DFT results

We ran DFT (r2SCAN) on YLu2TaO7 (Cmcm) and found that its hole mass (harmonic mean over directions) is 1.615 m_e.

When Ta2Co3Cu (R-3m) is calculated with DFT (PBEsol), the bulk modulus is 258 GPa.

When ZrO2 (P42/nmc) (+2.25% shear strain between [100] and [001]) is calculated with vdW-DF, the energy relative to the unstrained cell is 0.210 meV/atom and the shear stress is 0.238 GPa.

When Ga2TaSbO8 (Cmmm) (under 6 GPa pressure) is calculated with r2SCAN0, the theoretical band gap is 4.70 eV.

We ran hybrid DFT (HSE06) on Mg5Y (P6/mmm) and found that its theoretical band gap is 0.00 eV.

We ran DFT (PBEsol) on Y2ScGaN4 (Pmm2) and found that its volume is 12.4 Å³ per atom.

We ran optPBE-vdW on MgTaRu2 (P4/mmm) and found that its energy of formation is -0.37 eV per atom.

We ran DFT (r2SCAN) on Ga3AlN4 (P3m1) (+1.6% axial strain in the [0001] direction) and found that its mean electron mass is 0.21 electron masses.

When MgAg2SiSe4 (I-42m) is calculated with hybrid DFT (HSE06), the volume is 25.3 Å³ per atom.

When V2CrMn3 (R-3m) is calculated with DFT (PBEsol), the energy of formation is -0.09 eV per atom.

We ran PET-OMat-S (machine-learned potential) on FeZn13 (C2/m) ((001) biaxial strain, ε = +1.2%) and found that its energy relative to the unstrained cell is 1.649 meV/atom and its mean in-plane stress, positive in tension is 1.477 GPa.

We ran r2SCAN+D3(BJ) on C12H14N4O6Zn (P-1) (under 0.5 GPa pressure) (remark: doubtful) and found that its hole mass (harmonic mean over directions) is 2.661 m_e.

We ran optPBE-vdW on CdGeO3 perovskite (Pnma) (remark: doubtful: it includes the strain energy of another functional's geometry) and found that its energy of formation is -1.50 eV per atom.

When FeCo4Pt6Cu (Pmm2) is calculated with EAM (force field), the volume is 12.9 Å³ per atom.

We ran PET-MAD-S 1.6+D3(BJ) (machine-learned potential) on Rb2Al2BiAsH2 (Pm) and found that its volume is 25.4 Å³ per atom.

When CaTi2O4-type magnesium aluminate ((001) biaxial strain, ε = +1.2%) is calculated with DFT (PBEsol), the energy relative to the unstrained cell is 3.335 meV/atom and the mean in-plane stress, positive in tension is 5.144 GPa.